Simulation summary

HSE06 run on ordered W0.25Mo0.75Ru3 (P-6m2, No. 187), neutral W-on-Ru antisite defect (next to 2 Mo, 8 Ru and 2 W), simulation box of 48 atoms finished: density of electronic states g(E) within roughly 0.4 eV on either side of the Fermi level = 0.761 states/eV per atom
rVV10 run on ZrSnS3Se (Cm, No. 8) finished: density of electronic states g(E) within roughly 0.4 eV on either side of the Fermi level = 0.261 states/eV per atom
HSE06 run on Pt2SnSb3 (Pm, No. 6) finished: density of electronic states g(E) within roughly 0.4 eV on either side of the Fermi level = 0.226 states/eV per atom
PBEsol run on CoAgAl2 (P-3m1, No. 164) finished: density of electronic states g(E) within roughly 0.4 eV on either side of the Fermi level = 0.506 states/eV per atom, spin polarisation in the vicinity of the Fermi level = -13.52 %, maximum local spin moment = 0.633 μ_B
rVV10 run on ZrSn3S7Te (P3m1), neutral S vacancy (site 3 of 7), 36-atom cell (remark: doubtful: this method may have relaxed the cell to another structure than the given one) finished: density of electronic states g(E) within roughly 0.4 eV on either side of the Fermi level = 0.272 states/eV per atom
PBEsol run on Ba8Bi5Se (I-4), neutral He interstitial, 28-atom cell finished: density of electronic states g(E) within roughly 0.4 eV on either side of the Fermi level = 0.621 states/eV per atom
LDA run on Ru7Ni3 (P-6m2, No. 187), substitutional Pt on the Ru site (site 4 of 4), x_Pt = 14.3% finished: density of electronic states g(E) within roughly 0.4 eV on either side of the Fermi level = 1.194 states/eV per atom, spin polarisation in the vicinity of the Fermi level = -12.37 %, total magnetic moment per cell = 0.854 μ_B, maximum local spin moment = 0.426 μ_B
HISS run on Fe3PtNi4 (R-3m, No. 166), neutral missing Pt atom, simulation box of 32 atoms (remark: doubtful: the run may have ended in a false, metastable or unconverged electronic or spin state) finished: density of electronic states g(E) within roughly 0.4 eV on either side of the Fermi level = 0.239 states/eV per atom, spin polarisation in the vicinity of the Fermi level = -18.81 %, total magnetic moment per cell = 52.38 μ_B, maximum local spin moment = 3.333 μ_B
r2SCAN+SOC run on Hf3Au5 (P4/mmm), neutral Au-on-Hf antisite (10-fold site), 32-atom cell finished: density of electronic states g(E) within roughly 0.4 eV on either side of the Fermi level = 0.433 states/eV per atom
PBEsol run on Co3Si4 (C2/m) finished: density of electronic states g(E) within roughly 0.4 eV on either side of the Fermi level = 0.748 states/eV per atom
optB88-vdW run on La3Ru2 (R-3c, No. 167), neutral interstitial H, simulation box of 30 atoms (remark: doubtful: the cells may differ in a second way, such as a distortion that only some of them made, so their differences needn't come from the stated change) finished: density of electronic states g(E) within roughly 0.4 eV on either side of the Fermi level = 0.603 states/eV per atom
r2SCAN run on L12 Fe3Pt, substitutional Ag on the Fe site, substitution level 1/24 (remark: doubtful: the cells may differ in a second way, such as a distortion that only some of them made, so their differences needn't come from the stated change) finished: density of electronic states g(E) within roughly 0.4 eV on either side of the Fermi level = 0.751 states/eV per atom, spin polarisation in the vicinity of the Fermi level = -72.05 %, total magnetic moment per cell = 71.73 μ_B, maximum local spin moment = 3.216 μ_B